TaPd₁₀Cu₄ in I4/m, No. 87 by r2SCAN => shear modulus of elasticity 60 GPa, elastic modulus (E) 162 GPa
SmMgCu in P-62m by r2SCAN => V/N 22.1 Å³/atom
Hg3Ti6N4 in P63/mmc, (0001) surface by r2SCAN => Ead (intact H₂O, r2SCAN) -0.22 eV
Hf₂TaSb₂ in I4/mmm, No. 139 by r2SCAN => magnetic moment per atom 0.00 Bohr magnetons per atom
Ba₂MgH₆ in P6₃mc, No. 186 by r²SCAN+rVV10 => shear modulus of elasticity 33 GPa, elastic modulus (E) 77 GPa
VWSn in P4/nmm, No. 129 by r2SCAN => ρ 10.40 g/cm^3, signed distance to the hull of all other phases (positive above) 201 meV/atom, atomisation energy per atom 5.20 eV/atom, electronic DOS g(EF) 0.55 per eV per atom
LaPaO4 in R-3m by PBEsol => calculated Eg 3.34 eV
CrV₅F₂₄ in P2, No. 3 by r²SCAN+rVV10 => ρ 3.60 g/cm^3, signed distance to the hull of all other phases (positive above) 13 meV/atom, atomisation energy per atom 4.74 eV/atom
TiTa2CN2 in P63/mmc, (10-10) surface by r2SCAN => electron work function 3.76 eV
Sc₆HfZr₂ in Amm2, No. 38, (104) facet by PBEsol => γ_surf 1.54 J/m^2
CsNi₂Te₃ in R3̄m, No. 166, (0001) facet, spin polarization neglected by r²SCAN+rVV10 => valence band maximum below the vacuum level 2.88 eV
Zr₂₀SnSb₁₂N₃ in P3̄1m, No. 162 by r2SCAN => V/N 20.7 Å³/atom